Task: estimate the r²SCAN result for Ta6Ni16Ge3Si4(112) (I4/mmm) (non-spin-polarized).
Answer: surface energy 2.4 J m-2

Task: estimate the r2SCAN+rVV10 result for YBi22MoAs8Te24(110) (Cm) (remark: may be polar).
Answer: surface energy 0.4 J m-2

Q: What does r²SCAN give for Ni3CuZn4(301) (P4/mmm) (non-spin-polarized)?
A: The surface energy is 1.6 J m-2.

Q: What does GGA-PBEsol give for the (100) surface of NaCu4Cd7 (P4/mbm)?
A: The surface energy is 0.8 J m-2.

Q: What does r²SCAN give for Ca3SnTe4(100) (Cmmm)?
A: The surface energy is 0.3 J m-2.

Task: estimate the GGA-PBEsol result for the (001) surface of MoC (Immm).
Answer: surface energy 2.5 J m-2

Q: What does r²SCAN give for the (01-12) surface of LuNi3Cu2 (R3m) (no spin)?
A: The surface energy is 2.0 J m-2.

Task: estimate the r2SCAN+D4 result for molybdenum ditelluride(0001) (R32) (terminated at a different atomic plane).
Answer: surface energy 0.1 J m-2

Task: estimate the r2SCAN+rVV10 result for CsCuTeS3(110) (P2_13).
Answer: surface energy 0.3 J m-2

Task: estimate the r²SCAN result for the (001) surface of In14CrGe6S28 (P1).
Answer: surface energy 0.3 J m-2

Task: estimate the r2SCAN+rVV10 result for Cs2Sn2WN4(0001) (R-3).
Answer: surface energy 0.1 J m-2

Task: estimate the r2SCAN+rVV10 result for the (102) surface of GaAlN2 (I-42d).
Answer: surface energy 2.5 J m-2

Q: What does r²SCAN give for ZnGa5TiN7(100) (Cm)?
A: The surface energy is 1.6 J m-2.

Task: estimate the r²SCAN result for the (02-21) surface of Ge3SiO8 (P3221).
Answer: surface energy 1.4 J m-2

Q: What does r2SCAN+rVV10 give for ordered Ga0.5Al1.5Te3(110) (P1)?
A: The surface energy is 0.5 J m-2.

Task: estimate the DFT-LDA result for BaThSbS(001) (P4/nmm).
Answer: surface energy 0.4 J m-2

Task: estimate the r2SCAN+rVV10 result for Zn2AlSbTe2(13-3) (Cc).
Answer: surface energy 0.6 J m-2

Task: estimate the r²SCAN result for pyrochlore yttrium dititanate(331).
Answer: surface energy 1.2 J m-2

Q: What does r²SCAN give for Cs2NaGdHF5(110) (I4mm)?
A: The surface energy is 0.3 J m-2.

Q: What does r²SCAN give for the (014) surface of BaCdO2 (Pnma)?
A: The surface energy is 0.9 J m-2.

Q: What does r²SCAN give for Ba16HgPt7O24(031) (Amm2) (remark: may be polar)?
A: The surface energy is 0.7 J m-2.

Task: estimate the r²SCAN result for the (10-10) surface of Zr2BS (P63/mmc).
Answer: surface energy 1.7 J m-2

Task: estimate the r²SCAN result for BiHf4Zr3O16(100) (P1) (remark: may be polar).
Answer: surface energy 1.2 J m-2

Q: What does r²SCAN give for ordered Mg0.5Zn0.5Se0.5S0.5(11-20) (P3m1)?
A: The surface energy is 0.5 J m-2.

Task: estimate the r²SCAN result for the (100) surface of YAu3 (Pmmn).
Answer: surface energy 1.0 J m-2

Q: What does r²SCAN give for CoMnTe2(11-22) (P-3m1)?
A: The surface energy is 0.5 J m-2.

Task: estimate the r²SCAN result for the (11-1) surface of RuSbS (P21/c).
Answer: surface energy 1.3 J m-2

Task: estimate the r2SCAN+rVV10 result for the (112) surface of Ca4Sb2Te (I-42d).
Answer: surface energy 0.8 J m-2

Task: estimate the r²SCAN result for CrTiN2(100) (I4_1/amd).
Answer: surface energy 1.4 J m-2

Q: What does r²SCAN give for Ca6Sc15Th2HfO32(001) (Pm)?
A: The surface energy is 1.0 J m-2.

Q: What does GGA-PBEsol give for Nb2CoOsSn2(101) (I-42d) (non-spin-polarized)?
A: The surface energy is 1.9 J m-2.

Task: estimate the r²SCAN result for LaPd2Pb(110) (Fm-3m).
Answer: surface energy 0.7 J m-2